Calculated properties

crystal; system; method; result
metathesis reaction NbBr₅(g) + SiH₃N(CH₃)₂(g) → Nb(N(CH₃)₂)Br₄(g) + SiH₃Br(g); -; ωB97X-D3(BJ); "Nb-N distance (new bond in the first product) 1.88 Å; Nb-N Mayer bond order (new bond in the first product) 1.31; Hirshfeld charge on the Nb in the first product 0.67 e; Si-Br distance (new bond in the second product) 2.21 Å; Si-Br Mayer bond order (new bond in the second product) 1.13; Hirshfeld charge on the Si in the second product 0.31 e"
second transition state in the aqueous cleavage of the Nb-N bond of NbO(OH)2-NHNbO(OH)2 (a cluster model of the oxidised surface of a nitride of Nb) by H2O2 (keeping its O-O bond); "3 further explicit waters, etchant at 1 mol/L, a path on which the metal first binds the new group; at this point: H transfer"; B3LYP-D4/C-PCM; "Nb-N distance (bond to the leaving group) 2.173 Å; magnitude of the imaginary frequency 297 cm-1"
gaseous Nb(NtBu)Br3; -; PBE0-D3(BJ); "Nb-N distance (centre to ligand) 1.713 Å; Nb-Br distance (centre to ligand) 2.440 Å; intrinsic atomic orbital charge on the central Nb 1.12 e; Bader charge on the central Nb 2.17 e"
gaseous Nb(NEt2)⁻; quartet, anion of: (diethylamido)niobium; ωB97X-D3(BJ); Nb-N distance 2.004 Å
NbF₅ + Al(N(CH₃)₂)3 → Nb(N(CH₃)₂)F₄ + Al(N(CH₃)₂)2F (ligand exchange, gas phase); -; ωB97X-D3(BJ); "Nb-N distance (new bond in the first product) 1.90 Å; Nb-N Mayer bond order (new bond in the first product) 1.15; Hirshfeld charge on the Nb in the first product 1.03 e; Al-F distance (new bond in the second product) 1.66 Å; Al-F Mayer bond order (new bond in the second product) 1.05; Hirshfeld charge on the Al in the second product 0.64 e"
gaseous Nb(NtBu)Cl3⁻; doublet, anion of: (tert-butylimido)trichloroniobium; ωB97X-D3(BJ); "Nb-N distance 1.750 Å; shortest Nb-Cl distance (center to ligand) 2.398 Å; longest Nb-Cl distance (center to ligand) 2.407 Å; smallest Cl-Nb-Cl angle 95 degrees; largest Cl-Nb-Cl angle 115 degrees; smallest Cl-Nb-N angle 106 degrees"